DFT results

crystal & space group & case & functional & remark & (-1/+1) thermodynamic transition level above the valence band edge [eV] & (-1/+1) thermodynamic transition level below the conduction band edge [eV] \\
\hline
MgZnO2 & Pmc21 & interstitial Cl, an ordered alloy & HSE06 & a lower state may be missing; the host's gap may be too narrow; the guest may have taken a host atom's site; this method missed its lab check & 2.47 & 1.39 \\